DFT results

1. monoclinic GeAs (C2/m, no. 12): r2SCAN+D4 barrier to sliding 2.62 meV/Å²
2. Ba7MnNb4V4O24 (C2): HSE06 density 6.27 g/cm³, energy above competing phases 39 meV/atom
3. rhombohedral TaPd23Sb12Te12 (R3, no. 146): r2SCAN bulk modulus 106 GPa
4. orthorhombic Sc3Co2Si3 (Cmcm, no. 63): r2SCAN shear modulus 86 GPa, Young's modulus 211 GPa
5. (111) cubic Co16PtSi15 surface (Fm-3m, no. 225): r2SCAN surface energy 1.5 J/m2
6. CaGd4O7 (P-1), interstitial O: r2SCAN binding energy of one added O atom -0.30 eV, volume that one added O atom takes up 2.6 Å³, change of the cell's net moment with one O atom added 0.00 μB
7. (110) tetragonal Mg2MnPd6 surface (P42/mnm, no. 136): r2SCAN surface energy 1.5 J/m2
8. trigonal BiAlTeO6 (P-31c, no. 163): r2SCAN+rVV10 shear modulus 78 GPa, Young's modulus 202 GPa
9. Ruddlesden-Popper SrLa2Al2O7 (I4/mmm, no. 139): HSE06 theoretical least direct gap 4.68 eV, theoretical band gap with spin-orbit coupling 4.40 eV
10. tetragonal ThSiSe (I4/mmm, no. 139): r2SCAN+rVV10 bulk modulus 99 GPa
11. (110) monoclinic Ag8In7WTe8Se8 surface (C2, no. 5): r2SCAN+rVV10 surface energy 0.4 J/m2
12. Li2PtSb (F-43m): r2SCAN shear modulus 35 GPa, Young's modulus 93 GPa
13. (100) orthorhombic NdFeO3 surface: band alignment (HSE06, as a correction to r2SCAN) (remark: 4f levels left out) barrier for electrons from InP by HSE06 1.12 eV, barrier for holes from InP by HSE06 1.15 eV, limiting barrier from InP by HSE06 at the most stable face 1.12 eV
14. monoclinic ZrMoO5 (C2/c, no. 15), Zn at an interstitial site: r2SCAN, against HSE06's band edges defect's deepest level, from the nearer band edge 0.89 eV
15. orthorhombic Ag2SiO3 (P212121, no. 19), neutral O vacancy: r2SCAN change of the net moment by a vacancy 0.00 μB
16. SrCu2GeSe4 (Ama2): HSEsol formation energy -0.9 eV/atom